Computed values

Calculations on N at a vacancy of Pt near Pt on Al's site in PtAl2 (Fm-3m) with r2SCAN yield a distance from the N defect atom to the nearest Pt site of the perfect lattice of 1.09 Å.